Simulation summary

Q: What does DFT-r2SCAN give for Cd3 S2 Se1 (I4/mmm) (remark: doubtful: the average over energy may be far from the value at the Fermi level itself, and can even change the other way)?
A: The density of states within about 0.4 eV of the Fermi level is 0.039 states/eV per atom.

Task: estimate the revPBE+D3(BJ) result for the (010) face of C1 Cl2 N2 Sr2 (C2/m) (film thickness 8.5 Å) (remark: doubtful: it includes the strain energy of another functional's geometry).
Answer: surface energy 0.59 J/m²

Q: What does DFT-PBE give for Al1 N6 Sc3 Y2 (Cm)?
A: The hole mass (harmonic mean over directions) is 0.591 m_e.

Task: estimate the DFT-PBE result for the (010) face of Co2 Rh1 (Immm) (film thickness 5.4 Å).
Answer: net moment 1.56 μB per atom

Task: estimate the DFT-PBE result for a (110)-cut slab of Au1 Mg1 (about 9 Å thick, with copper in place of the outermost gold).
Answer: density of states within about 0.2 eV of the Fermi level 0.404 states/eV per atom

Q: What does optB86b-vdW give for the (100) face of Ag1 Al5 (C2/m) (film thickness 14.0 Å) (remark: doubtful: it includes the strain energy of another functional's geometry)?
A: The surface energy is 0.99 J/m².

Q: What does SevenNet-0 (machine-learned potential) give for nickelic oxide (R-3c)?
A: The lowest optical phonon at the zone centre (negative if imaginary) is 125.1 cm⁻¹.

Task: estimate the DFT-r2SCAN result for the (001) face of yttrium orthotantalate (P2_1) (film thickness 16.1 Å).
Answer: calculated band gap 2.96 eV
In experiments on bulk YTaO4 (phase not stated), the optical gap is 5.2 eV (luminescence excitation spectrum).

Q: What does HSE06@PBE give for the (110) face of rocksalt caesium fluoride (Fm-3m) (film thickness 12.6 Å)?
A: The electron affinity is 0.65 eV.

Task: estimate the DFT-PBEsol result for a neutral Li-on-Cd antisite in Li3Cd (Fm-3m) (32-atom cell).
Answer: density of states within about 0.4 eV of the Fermi level 0.436 states/eV per atom

Task: estimate the MACE-MPA-0 (machine-learned potential) result for the (11-20) surface of TaNbN (P3m1) (6.2 Å film).
Answer: surface energy 2.32 J/m²

Task: estimate the DFT-PBE result for Ga1 In1 S3 (P1).
Answer: lattice constant a 3.808 Å, lattice constant b 7.378 Å and lattice constant c 8.269 Å

Task: estimate the optB88-vdW result for the (11-20) face of alpha-hafnium metal (film thickness 9.6 Å).
Answer: work function 2.83 eV
Experimentally, Hf (P63/mmc) has a work function of 3.9 eV (commercially pure, 0.2-3% Zr).

Task: estimate the DFT-PBEsol result for the (100) face of Se1 Te2 (C2) (film thickness 7.2 Å) (remark: doubtful: the k-points may have missed a band edge, or a crossing of bands).
Answer: ionization potential 4.91 eV

Task: estimate the HSE06@PBE result for zinc tin trioxide (C2/m).
Answer: calculated band gap 2.33 eV
As measured, ZnSnO3 (phase not stated) has a band gap of 3.5 eV (1e+20 carriers per cm³).

Task: estimate the WC result for a cadmium-on-aluminum substitution (Cd_Al) (site 2 of 3) in Al1 Ga1 N2 (Cm) (substitution level 1/9) (remark: doubtful: a missing or small moment may come from starting with too little spin, or none).
Answer: net spin moment of the cell 0.000 μB and largest spin moment on one atom 0.000 μB

Task: estimate the WC result for an isolated sheet of Br1 Cd1 Cl3 Mn1.
Answer: net moment 0.83 μB per atom

Task: estimate the r²SCAN+D3(BJ)-ATM result for a sheet of Sn2S3Se (Cm) (4 layers).
Answer: cleavage energy 0.23 J/m²

Task: estimate the DFT-PBEsol result for the (010) face of N4 Ti3 Zr1 (C2/m) (film thickness 7.6 Å).
Answer: density of states within about 0.2 eV of the Fermi level 0.514 states/eV per atom

Task: estimate the DFT-r2SCAN result for the (001) face of Al5 Ni1 (P2/m) (film thickness 19.7 Å).
Answer: mean distance to the nearest neighbour 2.591 Å, distance between the film's outermost nuclei 17.93 Å and shortest distance between two atoms 2.517 Å

Task: estimate the DFT-PBEsol result for Sb substituting for Si (next to 1 Pd, 5 Pt and 2 Si) in Pt3PdGeSi3 (Pm) (1 in 12).
Answer: substitution energy 1.26 eV

Q: What does DFT (LDA) give for an isolated sheet of indium monoiodide (Cmcm) (layer count 1)?
A: The electron affinity is 2.98 eV.

Task: estimate the DFT-r2SCAN result for C substituting for N (next to 3 Ta and 3 Ti) in TiTaNb2N4 (P3m1) (under +1.5% of biaxial strain in the (0001) plane, 25% C).
Answer: density of states within about 0.4 eV of the Fermi level 0.307 states/eV per atom

Task: estimate the BLYP+D3(BJ) result for a neutral vacancy on the sulfur sublattice (V_S) (site 8 of 8) in Cd1 S8 Zn7 (P3m1) (48-site supercell, all Δμ = 0 relative to the elemental phases) (remark: doubtful: it includes the strain energy of another functional's geometry).
Answer: defect formation energy 3.64 eV